Simulation summary

Q: What does HSE give for ZnYMgCa (space group F-43m)?
A: The density of states within about 0.2 eV of the Fermi level is 0.524 states/eV per atom and the mean Fermi velocity is 6.142 10⁵ m/s.

Task: estimate the GGA-PBEsol result for Co4Ir2TaTi (space group Pmm2).
Answer: density of states within about 0.4 eV of the Fermi level 1.029 states/eV per atom

Q: What does GGA-PBEsol give for Mn substituting for Ir (10-fold site) in ZrIrSn (space group P-62c) (1 in 12) (remark: doubtful)?
A: The substitution energy is 1.81 eV.

Q: What does r²SCAN give for a (010)-oriented surface of Nb3HfCN2 (space group Imm2) (11.1 Å film)?
A: The work function is 3.22 eV.

Q: What does HISS give for Rb2HOBr (space group P21/m)?
A: The calculated smallest direct gap is 5.642 eV.

Q: What does GGA-PBEsol give for a (001)-oriented surface of IrBa2O4 (space group I4/mmm) (13.2 Å film)?
A: The work function is 2.01 eV.

Task: estimate the GGA-PBEsol result for a (100)-oriented surface of Sn2PbTe3 (space group Immm) (4.5 Å film).
Answer: surface energy 0.24 J/m2

Task: estimate the r²SCAN+SOC result for the (110) surface of CaLa4Y (space group P4/mmm) (10.4 Å film).
Answer: density of states within about 0.2 eV of the Fermi level 1.569 states/eV per atom

Task: estimate the HISS result for the V_Pt^× defect (site 3 of 3) in Zn6AgPt5 (space group Cmmm) (36-atom cell).
Answer: density of states within about 0.4 eV of the Fermi level 0.174 states/eV per atom

Task: estimate the GGA-PBEsol result for the (11-20) surface of V2O3 (space group R-3) (9.5 Å film).
Answer: density of states within about 0.2 eV of the Fermi level 0.522 states/eV per atom and largest spin moment on one atom 1.424 μB

Task: estimate the HSE result for ZnMgCa2N (space group P4/mmm) (remark: doubtful: the cell and its end members may not have kept one structure).
Answer: energy of mixing from Ca3ZnN and Mg3ZnN in the Pm-3m structure 6.686 meV/atom

Q: What does HSE give for ZrLaSbO6 (space group P312)?
A: The calculated widest gap near the Fermi level is 5.146 eV and the calculated gap between filled and empty levels is 5.146 eV.

Task: estimate the optB88-vdW result for a (11-20)-oriented surface of VTiN (space group P3m1) (8.7 Å film).
Answer: magnetic moment 0.11 μB/atom

Q: What does SCAN+rVV10 give for a two-dimensional (2D) nanosheet of ZnB2C8N8 (space group P-3m1) (2 layers)?
A: The calculated band gap is 5.33 eV.

Q: What does SG4 give for a (101)-oriented surface of NiPt2Y3 (space group P4/mmm) (13.0 Å film)?
A: The calculated band gap is 0.00 eV.

Q: What does r²SCAN+D3(BJ) give for the Rh_Ti defect in 1T-TiS2 (1 in 9)?
A: The lattice constant a is 3.378 Å, the lattice constant c is 5.676 Å, the mean distance from the doped site to its 6 nearest neighbours is 2.407 Å and the change in volume per atom is -1.846 %.

Task: estimate the OFR2 result for a (110)-oriented surface of GaRuZrSc (space group P4mm) (11.5 Å film).
Answer: work function 4.11 eV

Task: estimate the PBEsol+D3 result for a (100)-oriented surface of Zn2BeTe3 (space group Imm2) (6.3 Å film).
Answer: electron affinity 3.60 eV

Q: What does GGA-PBEsol give for a (110)-oriented surface of ZnCrZr2 (space group P4/mmm) (11.5 Å film)?
A: The magnetic moment is 0.26 μB/atom.

Q: What does r²SCAN+SOC give for a (10-10)-oriented surface of La2CaTe3 (space group P-3m1) (11.7 Å film)?
A: The density of states within about 0.2 eV of the Fermi level is 0.786 states/eV per atom.

Q: What does HISS+SOC give for a (11-20)-oriented surface of InSbSnS (space group R3m) (7.1 Å film)?
A: The ionization potential is 5.06 eV.

Q: What does GGA-PBEsol give for the Ru_Cu defect in chalcopyrite-type CuPN2 (25% Ru) (remark: doubtful: the moment doesn't fit the electron count, so bands are partly filled on this k-mesh)?
A: The calculated gap between filled and empty levels is 0.000 eV.

Task: estimate the r²SCAN result for the (010) surface of Pb5CdSe6 (space group C2/m) (6.4 Å film).
Answer: surface energy 0.55 J/m2

Task: estimate the r²SCAN+rVV10 result for V substituting for Mo (next to 4 S and 2 Te) in a sheet of Mo2S3Te (1 in 12) (remark: doubtful).
Answer: electron affinity 5.94 eV